Calculated properties

* Cs3AuC4N4 (R3c): r²SCAN unit-cell parameter a 10.43 Å, unit cell dimension c 19.40 Å, ρ_calc 3.817 g/cm³, mean nearest-neighbour (NN) spacing 1.754 Å, Cs–neighbour distance averaged over the 10 closest atoms 3.429 Å
* Ca3Sb2S4Te2 (R-3m, no. 166), (0001) in-plane biaxial strain of +1.5%: r2SCAN+D3(BJ) unit-cell parameter a 4.138 Å, unit cell dimension c 59.11 Å, ρ_calc 4.247 g/cm³, mean nearest-neighbour (NN) spacing 2.895 Å, minimum first-shell distance around Ca 2.853 Å, longest Ca–neighbour distance in the first coordination sphere 2.872 Å
* LaAlSe2 (Pmn21, no. 31): HSE unit-cell parameter a 4.153 Å, unit cell dimension b 7.836 Å, unit cell dimension c 5.955 Å, ρ_calc 5.550 g/cm³, mean nearest-neighbour (NN) spacing 2.693 Å, mean nearest-neighbour distance of Se 2.607 Å
* Sn2Ge3Si3 (Cmm2, no. 35): GGA-PBEsol unit-cell parameter a 8.154 Å, unit cell dimension b 8.205 Å, unit cell dimension c 5.824 Å, ρ_calc 4.599 g/cm³, mean nearest-neighbour (NN) spacing 2.456 Å